Computed values

| crystal | space group | theory | calculated density [g/cc] | E_hull (compound itself excluded from the hull) [meV/atom] | atomization energy per atom [eV/atom] |
|---|---|---|---|---|---|
| CH3NH3SnCl3 | Pm, monoclinic | r²SCAN+rVV10 | 2.40 | 44 | 3.49 |